r²SCAN, for the best-conducting or the mean polarisation run on CaHfH4 in I41/amd (remark: above a zero of ε1 at 2.09 eV that is too damped to count) finished: E_pl of the lowest plasmon mode (best-conducting or average polarization) = 5.90 eV
r²SCAN, for the best-conducting or the mean polarisation run on In6Ga in P2_1/c finished: E_pl of the lowest plasmon mode (best-conducting or average polarization) = 11.40 eV
r²SCAN, for the best-conducting or the mean polarisation run on NaSr3Si4 in Pmm2 finished: E_pl of the lowest plasmon mode (best-conducting or average polarization) = 0.80 eV
r²SCAN, for the best-conducting or the mean polarisation run on Na4Li2GeSbS2 in I4/mmm, wavelength: 633, thickness: 10 finished: E_pl of the lowest plasmon mode (best-conducting or average polarization) = 3.03 eV, ħω at interband Im ε = 1 (best-conducting or mean polarization) = 0.39 eV
r²SCAN, for the best-conducting or the mean polarisation run on Ca7ZrIrZn in Cmcm, wavelength: 633, thickness: 10 (remark: above a zero of ε1 at 3.21 eV that is too damped to count) finished: E_pl of the lowest plasmon mode (best-conducting or average polarization) = 10.07 eV
PBEsol, for the best-conducting or the mean polarisation run on Mg2RhAg in Fm-3m, wavelength: 633, thickness: 10 (remark: above a zero of ε1 at 5.17 eV that is too damped to count) finished: E_pl of the lowest plasmon mode (best-conducting or average polarization) = 10.51 eV
r²SCAN, for the best-conducting or the mean polarisation run on Mg3Zr9C2N10 in Cmmm (remark: above a zero of ε1 at 2.00 eV that is too damped to count) finished: E_pl of the lowest plasmon mode (best-conducting or average polarization) = 14.22 eV
r²SCAN, for the best-conducting or the mean polarisation run on AlZr8N7 in P6_3/mmc (remark: above a zero of ε1 at 3.60 eV that is too damped to count) finished: E_pl of the lowest plasmon mode (best-conducting or average polarization) = 14.81 eV
r²SCAN, for the best-conducting or the mean polarisation run on NiPb2 in P4_2/mnm (remark: above a zero of ε1 at 1.32 eV that is too damped to count) finished: E_pl of the lowest plasmon mode (best-conducting or average polarization) = 13.00 eV
r²SCAN, for the best-conducting or the mean polarisation run on Sc2Ta2C3N in I4/mmm (remark: above a zero of ε1 at 1.32 eV that is too damped to count) finished: E_pl of the lowest plasmon mode (best-conducting or average polarization) = 16.32 eV
r²SCAN+rVV10, for the best-conducting or the mean polarisation run on LiY2MgSn2Bi2 in P-4m2 (remark: above a zero of ε1 at 1.20 eV that is too damped to count) finished: E_pl of the lowest plasmon mode (best-conducting or average polarization) = 13.75 eV
r²SCAN, for the best-conducting or the mean polarisation run on K12WO6 in P-3 finished: E_pl of the lowest plasmon mode (best-conducting or average polarization) = 2.31 eV
r²SCAN, for the best-conducting or the mean polarisation run on Na2LiAu2Sn2 in P-4m2 finished: E_pl of the lowest plasmon mode (best-conducting or average polarization) = 2.52 eV
r²SCAN+rVV10, for the best-conducting or the mean polarisation run on La8Mg2P3S6 in P-3m1 (remark: above a zero of ε1 at 1.50 eV that is too damped to count) finished: E_pl of the lowest plasmon mode (best-conducting or average polarization) = 12.32 eV
r²SCAN, for the best-conducting or the mean polarisation run on Ca4TlPb3 in Im-3m finished: E_pl of the lowest plasmon mode (best-conducting or average polarization) = 11.55 eV
r²SCAN, for the best-conducting or the mean polarisation run on La9Cu4Pd5O18 in P4/mmm finished: E_pl of the lowest plasmon mode (best-conducting or average polarization) = 1.79 eV
r²SCAN, for the best-conducting or the mean polarisation run on ordered Hf0.5Ti2.5N2 in C2/m (remark: above a zero of ε1 at 3.56 eV that is too damped to count) finished: E_pl of the lowest plasmon mode (best-conducting or average polarization) = 16.12 eV
r²SCAN, for the best-conducting or the mean polarisation run on Zn19Ta14Te18S4 in P-4m2, wavelength: 555, thickness: 200 (remark: above a zero of ε1 at 0.58 eV that is too damped to count) finished: E_pl of the lowest plasmon mode (best-conducting or average polarization) = 17.05 eV
r²SCAN, for the best-conducting or the mean polarisation run on Co3RhSi8 in Pm-3m (remark: above a zero of ε1 at 1.92 eV that is too damped to count) finished: E_pl of the lowest plasmon mode (best-conducting or average polarization) = 20.87 eV
r²SCAN, for the best-conducting or the mean polarisation run on Hf8C5 in R-3m (remark: above a zero of ε1 at 1.05 eV that is too damped to count) finished: E_pl of the lowest plasmon mode (best-conducting or average polarization) = 20.62 eV
r²SCAN, for the best-conducting or the mean polarisation run on Li11Ga2Al7 in R-3m (remark: above a zero of ε1 at 0.87 eV that is too damped to count) finished: E_pl of the lowest plasmon mode (best-conducting or average polarization) = 13.21 eV
r²SCAN, for the best-conducting or the mean polarisation run on Ca4MgIr in F-43m finished: E_pl of the lowest plasmon mode (best-conducting or average polarization) = 9.87 eV
r²SCAN+rVV10, for the best-conducting or the mean polarisation run on Ba2Ni2Ir in R-3m (remark: above a zero of ε1 at 0.97 eV that is too damped to count) finished: E_pl of the lowest plasmon mode (best-conducting or average polarization) = 6.81 eV
r²SCAN, for the best-conducting or the mean polarisation run on Sr4TiNb3O12 in P4/mmm finished: E_pl of the lowest plasmon mode (best-conducting or average polarization) = 2.02 eV